{"compound": "silicon", "system": "Co substitutional, charge state +1, free-carrier scattering neglected", "method": "r²SCAN + T-matrix and Boltzmann transport", "remark": "this method missed its lab check on dopants that give free carriers", "300 K lattice thermal conductivity at a defect density of 1E17 cm-3 [W m-1 K-1]": 165, "κL at 300 K with 1 × 10¹⁸ defects/cm³ [W m-1 K-1]": 162, "phononic thermal conductivity at 300 K with 1 × 10¹⁹ defects per cubic centimetre [W m-1 K-1]": 145, "lattice thermal conductivity at 300 K for a defect concentration of 1 × 10²⁰ cm⁻³ [W m-1 K-1]": 91.3, "lattice thermal conductivity at 300 K for a defect concentration of 1 × 10²¹ cm⁻³ [W m-1 K-1]": 37.9}
{"compound": "amorphous 2:1:2 indium-gallium-zinc oxide", "system": "O vacancy (charge +1; the missing O was bonded to 2 In and 2 Zn; nearest metals Zn at 1.8 Å, Zn at 1.9 Å, In at 2.2 Å, In at 2.6 Å and Ga at 3.3 Å)", "method": "DFT-HSE06", "remark": "not checked against measurements; a learned potential made the glass; it may ionize in a larger cell", "ΔE vs. the mean of the q+1 and q−1 charge states (state q never stable if ΔE > 0) [eV]": 1.33}
{"compound": "reaction HMe-amd* → Me-amd* + H* on Ir(111)", "system": "HMe-amd: N,N'-dimethylacetamidine, Me-amd: N,N'-dimethylacetamidinate", "method": "harmonic transition-state theory on r²SCAN+rVV10//rev-vdW-DF2", "remark": "the same calculation in rev-vdW-DF2 missed its lab check on barriers", "log10(kf/s⁻¹) at 200 °C": 8.3, "log10(kf/s⁻¹) at 300 °C": 9.3, "log10(kf/s⁻¹) at 400 °C": 10.1, "log10(k_rev/s⁻¹) at 300 °C, per site at unit coverages": 5.2, "log10 of the reactive sticking coefficient at 300 °C": 0.0}
{"compound": "one F atom replacing one O atom in amorphous In-Ga-Zn oxide (In:Ga:Zn atomic ratio 2:2:1)", "system": "charge -1, as a fluoride ion, with two electrons trapped near it, with F bonded to Zn at 2.05 Å, Zn at 2.13 Å, In at 2.49 Å", "method": "DFT-r2SCAN", "remark": "a learned potential made the glass; in a larger cell the conduction band may take its electrons", "maximum harmonic wavenumber ν̃_max of the defect atoms, host held fixed [cm^-1]": 304, "Bader charge of that F [e]": -0.82}
{"compound": "unsupported 4-cation-layer slab model of the rutile (P42/mnm) TiO2 (110) surface", "system": "clean surface", "method": "HSE06 on r²SCAN+rVV10 geometries", "remark": "not checked against measurements; the k-mesh can miss a band edge", "bulk-referenced electron affinity (average of the two surfaces) [eV]": 4.83}
{"compound": "Mo in place of one Si atom 5.1 Å below the Si-terminated C49-TiSi2(021) surface", "system": "axes a < c < b", "method": "RPBE on rescaled rev-vdW-DF2 geometries", "remark": "the same calculation in rev-vdW-DF2 missed its lab check on pure metals; the real surface would probably be partly covered by its own adatoms", "substitutional energy of Mo at the Si site (μ_Mo and μ_Si from the pure solids) [eV]": 2.06}
{"compound": "amorphous 5:1:6 indium-gallium-zinc oxide", "system": "O atom (neighbours Zn at 1.97 Å (which has 4 O), Zn at 2.06 Å (5 O), In at 2.09 Å (6 O)), defect-free quenched configuration #3, spectral broadening 1 eV, measured ZnO peak used as the energy calibration standard", "method": "LAK with a full core hole on r²SCAN geometries", "remark": "not checked against measurements; a learned potential made the glass", "σ_peak (O K-edge absorption, 1st of 5 peaks) [Mb]": 0.86, "O K-edge XAS intensity at the top of peak 2 of 5 (as a cross section) [Mb]": 0.94, "σ_peak (O K-edge XAS, peak 3 of 5) [Mb]": 0.63, "σ_peak (O K-edge, peak 4 of 5) [Mb]": 0.43, "σ_peak (O K-edge, peak 5 of 5) [Mb]": 0.37}
{"compound": "gas-phase ligand exchange CuCl + SiH3N(CH3)2 → Cu(N(CH3)2) + SiH3Cl", "method": "collision-limit rate theory on ωB97M-V//ωB97X-D3(BJ)", "remark": "not checked against measurements; no saddle was found, and the real rate may be far lower; the pair may be trapped as a complex", "decadic logarithm of an upper limit on the reaction rate constant in cm³ per molecule per second at 100 °C in the high-pressure limit": -25.0, "decadic logarithm of an upper limit on the reaction rate constant in cm³ per molecule per second at 200 °C in the high-pressure limit": -21.6, "decadic logarithm of an upper limit on the reaction rate constant in cm³ per molecule per second at 300 °C in the high-pressure limit": -19.4, "decadic logarithm of an upper limit on the reaction rate constant in cm³ per molecule per second at 400 °C in the high-pressure limit": -17.8}
{"compound": "BN", "space_group": "F-43m", "system": "O on N's site, charge +1, atom: N with 4 B at 1.53 to 1.58 Å, 2.5 Å from the defect", "method": "r²SCAN ΔSCF", "remark": "such values missed their lab check", "N 1s core-level shift relative to the perfect crystal [eV]": 0.82, "initial-state contribution to the N 1s core-level shift relative to the perfect crystal [eV]": 0.80, "final-state relaxation contribution to the N 1s BE shift from the perfect-lattice value [eV]": 0.02}
{"compound": "hydroxylated wurtzite ZnO(0001), with 5.6 bridging OH per nm²", "system": "band of the rock of CH3 bonded to Si (mixed with the antisymmetric Si-C stretch of CH3 bonded to Si; the 2nd highest in wavenumber of 3 such; 2 modes per cell) at the reacting site after the step O-H* + SiMe3(NMe2) → O-SiMe3* + HNMe2, 1.1 nm² cell", "method": "rev-vdW-DF2", "remark": "not checked against measurements; the slab has an unscreened polarization field; the product may have lower forms", "infrared band strength per cell for out-of-plane polarisation [km/mol]": 1.7}
{"compound": "tetragonal (P42/nmc) phase of ZrO2 doped with Zn on 6.25% of cation sites, with 3.12% of the O sites vacant for charge compensation", "system": "0 GPa, Zr30Zn2O62 quasirandom supercell, single configuration", "method": "r²SCAN+rVV10", "remark": "not checked against measurements", "average ion-clamped dielectric constant ε∞": 5.00}
{"compound": "oxygen–germanium neutral-atom pair in isolation", "system": "lowest electronic state found, classical scattering, repulsive part of the potential, vs. center-of-mass energy", "method": "scalar-relativistic ωB97M-V", "remark": "not checked against measurements", "cross section for momentum transfer at an energy of 100 eV [Å²]": 2.41, "cross section for momentum transfer at an energy of 300 eV [Å²]": 1.40, "cross section for momentum transfer at an energy of 1000 eV [Å²]": 0.658, "cross section for momentum transfer at an energy of 3000 eV [Å²]": 0.296}
{"compound": "anion dissociation (MoO2H2⁻ → MoO2H + H⁻, gas phase)", "method": "ωB97M-V//ωB97X-D3(BJ)", "remark": "not checked against measurements", "energy change on dissociation at 0 K [eV]": 4.67}
{"compound": "clean germanium-terminated silicon (001) surface, 2×1", "system": "reaction Sb (second layer) + Ge (top layer) → Sb (top layer) + Ge (second layer) (direct exchange between the top two layers; the two bonded atoms swap places directly, with no adatom or vacancy to help), in-plane supercell area 2.36 nm²", "method": "rev-vdW-DF2//r²SCAN+rVV10", "remark": "not checked against measurements", "E_rxn [eV]": -0.53, "best-site reaction energy to the product, among the sites sampled [eV]": -0.68}
{"compound": "the gas-phase dissociative electron attachment e⁻ + In(SiMe3)Cl2 → InCl2 + SiMe3⁻", "method": "r²SCAN-D4//ωB97X-D3(BJ)", "remark": "not checked against measurements", "0 K thermochemical limit for the reaction [eV]": 1.95}
{"compound": "the reaction EtCpH* → (EtCp)* + H* on Ni-terminated δ-Ni2Si(100) (axes b < a < c)", "system": "EtCpH: 1-ethylcyclopentadiene", "method": "harmonic transition-state theory on RPBE//rev-vdW-DF2", "log10(kf/s⁻¹) at 200 °C": 6.0, "log10(kf/s⁻¹) at 300 °C": 7.3, "log10(kf/s⁻¹) at 400 °C": 8.3, "log10(k_rev/s⁻¹) at 300 °C, per site at unit coverages": 7.6, "log10 of the reactive sticking coefficient at 300 °C": -5.3}
{"compound": "CaRh2Si2", "space_group": "I4/mmm", "system": "r2SCAN structure", "method": "HSE06 + Boltzmann transport with a constant mean free path", "remark": "not checked against measurements", "transverse orbital magnetoresistance Δρ/ρ at Bλ = 100 T nm (averaged over three axes) [%]": 0.39, "transverse orbital magnetoresistance Δρ/ρ at Bλ = 1000 T nm (averaged over three axes) [%]": 14, "three-axis-averaged longitudinal orbital magnetoresistance at Bλ = 100 T·nm [%]": 0.15, "three-axis-averaged longitudinal orbital magnetoresistance at Bλ = 1000 T·nm [%]": 7.5}
{"compound": "a shorted capacitor of wurtzite Al0.67Sc0.33N (0001) between Ti-ended TiN(111) electrodes", "system": "16 cation planes thick, ordered alloy with zigzag chains of the rarer cation, rock-salt TiN strained to fit the film, abrupt single-domain model, planes counted from the interface that the polarization points away from", "method": "r²SCAN+rVV10", "remark": "not checked against measurements; the electrode is strained by up to 5.6%", "out-of-plane polar cation–anion displacement δz in cation plane 13 [Å]": 0.52, "out-of-plane polar cation–anion displacement δz in cation plane 14 [Å]": 0.52, "out-of-plane polar cation–anion displacement δz in cation plane 15 [Å]": 0.51, "out-of-plane polar cation–anion displacement δz in cation plane 16 [Å]": 0.55}
{"compound": "hydroxylated rutile SnO2(110), with 4.7 terminal OH and 4.7 bridging OH per nm²", "system": "reaction OH* + MeSO3H → O3SMe* + H2O (surface group's replacement), 1.29 nm² cell", "method": "RPBE//r²SCAN+rVV10", "remark": "not checked against measurements; sensitive to the slab's thickness", "precursor-state adsorption energy before reaction (negative = bound) [eV]": -0.10, "reaction energy ΔE, separated reactants → separated products [eV]": -0.04, "reaction energy ΔE, separated reactants → separated products, at the most favorable site found [eV]": -0.16, "ΔE_rxn from the separated reactants to the adsorbed products, prior to desorption [eV]": -0.30, "desorption energy of the gaseous product [eV]": 0.26}
{"compound": "gas-phase ion-pair formation e⁻ + Si(NiPr2) → Si⁻ + NiPr2⁺ (rearranged) + e⁻", "method": "r²SCAN-D4//ωB97X-D3(BJ)", "remark": "not checked against measurements", "0 K thermochemical limit for the reaction [eV]": 7.47}
{"compound": "gas-phase dissociation Nb(vinyl)Cl4 → NbCl4 + C2H3", "method": "PBE0-D3(BJ)//ωB97X-D3(BJ)", "remark": "not checked against measurements", "bond dissociation energy at 0 K [eV]": 1.97}
{"compound": "NH2CH2CH2N adsorbed on NiAl(110) exposing both Al and Ni atoms", "method": "r²SCAN+rVV10//rev-vdW-DF2", "remark": "the same calculation in rev-vdW-DF2 missed its lab check", "E_form (ref. NH3(g), CH4(g), H2(g)) [eV]": 1.35}
{"compound": "gaseous CaCl", "system": "name: calcium monochloride", "method": "binary-encounter-Bethe (BEB) theory on Hartree-Fock orbitals with an ωB97M-V threshold", "remark": "not checked against measurements", "total ionization cross section at an incident electron energy of 8 eV [Å²]": 1.26, "total ionization cross section at an incident electron energy of 10 eV [Å²]": 2.17, "total ionization cross section at an incident electron energy of 12 eV [Å²]": 2.99, "total ionization cross section at an incident electron energy of 15 eV [Å²]": 4.59, "total ionization cross section at an incident electron energy of 20 eV [Å²]": 6.35, "total ionization cross section at an incident electron energy of 30 eV [Å²]": 7.86}
{"compound": "amorphous 5:1:3 indium-gallium-zinc oxide", "system": "In atom (bonded to 5 O; 4.00 Å from the defect) at interstitial H (charge -1; as H on metal; nearest metals In at 2.0 Å, In at 2.0 Å, Zn at 2.4 Å, Zn at 2.8 Å and In at 3.6 Å)", "method": "DFT-r2SCAN", "remark": "such values missed their lab check, which had only other elements; a learned potential made the glass; usually not the lowest form at this charge; the sign means little, as η is near 1", "¹¹⁵In NQCC (C_Q) [MHz]": -174, "ηQ": 0.90}
{"compound": "amorphous 3:1:1 indium-gallium-zinc oxide", "system": "In atom (neighbours O at 2.10, 2.14, 2.20 and 2.28 Å; H at 1.81 Å; nearest metal Zn at 2.92 Å; 1.81 Å from the defect) at interstitial H (charge -1; as H on metal; nearest metals In at 1.8 Å, Ga at 1.9 Å, In at 2.8 Å, In at 3.0 Å and In at 3.2 Å)", "method": "DFT-r2SCAN", "remark": "such values missed their lab check, which had only other elements; a learned potential made the glass; usually not the lowest form at this charge", "¹¹⁵In NQCC (C_Q) [MHz]": -315, "ηQ": 0.31}
{"compound": "krypton–iodine neutral-atom pair in isolation", "system": "lowest electronic state found, classical scattering, repulsive part of the potential, vs. center-of-mass energy", "method": "scalar-relativistic LDA", "remark": "not checked against measurements", "cross section for momentum transfer at an energy of 100 eV [Å²]": 5.59, "cross section for momentum transfer at an energy of 300 eV [Å²]": 3.40, "cross section for momentum transfer at an energy of 1000 eV [Å²]": 1.84, "cross section for momentum transfer at an energy of 3000 eV [Å²]": 0.960}
{"compound": "gas-phase reaction Ga(OtBu)3 + H2O → Ga(OH)(OtBu)2 + tBuOH", "method": "ωB97M(2)//PBE0-D3(BJ)", "remark": "not checked against measurements", "ΔH(298 K) of reaction [kJ mol⁻¹]": 6.9}
{"compound": "Mo(110) (clean surface)", "system": "reaction Si(OH)(OtBu)3 → Si(OtBu)3* + OH* (Si(OH)(OtBu)3 = tris(tert-butoxy)(hydroxy)silane), in-plane cell area 1.12 nm²", "method": "r²SCAN+rVV10", "remark": "this method missed its lab check on barriers; crowded by its periodic images; the adsorbed molecule has a nearly broken bond", "activation energy Ea referenced to the adsorbed state [eV]": 0.04}
{"compound": "gas-phase dissociative electron attachment e⁻ + AlMe3(NCMe) → AlMe3⁻ + MeCN", "system": "NCMe: acetonitrile", "method": "r²SCAN-D4//ωB97X-D3(BJ)", "remark": "not checked against measurements", "0 K thermochemical limit for the reaction [eV]": 0.72}
{"compound": "the gas-phase reaction AsH2(NEt2) → AsH3 + EtN=CHMe", "method": "PBE0-D3(BJ)", "absolute wavenumber of the transition state's imaginary normal mode [cm^-1]": 678, "dTS(C-H), breaking bond [Å]": 2.267, "dTS(As-N), breaking bond [Å]": 1.961, "As-H distance of the forming bond at the TS [Å]": 1.997}
{"compound": "loss of one I atom from adsorbed SiI2 to the surface, forming SiI* and I*, on Si-terminated NbSi2(10-12)", "method": "harmonic transition-state theory on optB88-vdW//rev-vdW-DF2", "remark": "the same calculation in rev-vdW-DF2 missed its lab check on barriers; a pose with a barely broken bond is lower", "log10(k_rev/s⁻¹) at 300 °C, per site at unit coverages": 4.5}
{"compound": "gas-phase reaction SiCl2(CH3)2 → C2H6 + SiCl2", "method": "ωB97M(2)//PBE0-D3(BJ)", "remark": "not checked against measurements", "enthalpy change for the reaction at 298 K [kJ mol⁻¹]": 213.7}